Simulation summary

Calculations on an ordered monolayer of the carboxylic acid C13H23F3O2 (R-COOH → RCOO* + H*, R = 12,12,12-trifluorododecyl, H* on a surface anion) on bare (10-10) surface of AlN (areal density 3.24 nm⁻², 1-molecule supercell) with r²SCAN+rVV10 on rev-vdW-DF2 geometries (remark: not checked against measurements) yield a reaction energy per molecule (from the uncoated surface and the gas, negative if favourable) of -5.78 eV.